Calculated properties

Crystal & Space group & Functional & Calculated VBM–CBM gap [eV] \\
\hline
Be$_6$SeS$_5$ & P31m & sX-LDA & 4.06 \\